First-principles data

Calculations on the (100) surface of IrO2 (space group P42/mnm) (4.5 Å film) with r²SCAN+rVV10 yield a workfunction of 6.06 eV.
With DFT (PBE), we obtain for beta-elemental tin(100) (t_film = 8.9 Å) a workfunction of 4.12 eV. In experiments on it, the work function is 4.4 eV ((100) face).
Calculations on B20 cobalt monosilicide(001) (space group P2_13, No. 198) (t_film = 4.4 Å) with optB86b-vdW yield a workfunction of 4.79 eV. In experiments on CoSi (P213), the work function is 4.87 eV (polycrystal).
Calculations on HfNiSi2(100) (space group Pmn2_1, No. 31) (t_film = 5.7 Å) with DFT (PBEsol) yield a workfunction of 4.31 eV.
Calculations on titanium diantimonide(101) (space group I4/mcm, No. 140) (t_film = 6.5 Å) with r²SCAN+SOC yield a workfunction of 4.37 eV.
Calculations on SnSi2(100) (space group I4/mmm, No. 139) (t_film = 8.3 Å) with DFT (PBEsol) yield a workfunction of 4.53 eV.
With DFT (PBEsol), we obtain for WTiO4(100) (space group Pmma, No. 51) (t_film = 5.9 Å) a workfunction of 3.99 eV.
With DFT (PBE), we obtain for the (11-20) surface of RhPt (space group R-3m) (9.7 Å film) a workfunction of 4.97 eV.